First-principles data

We ran vdW-DF-C09 on Co<sub>2</sub>Cu<sub>3</sub>Mo (P-6m2) and found that its net spin moment is 0.5 Bohr magnetons per atom.